DFT results

[PBEsol] monoclinic ScGa₂AlO₆ (space group Cm): formation energy = -2.6 eV/atom
[r2SCAN+rVV10] rhombohedral Li₂Ag₄PtNi (space group R-3m) (remark: doubtful: it includes the strain energy of another functional's geometry): formation energy = 0.0 eV/atom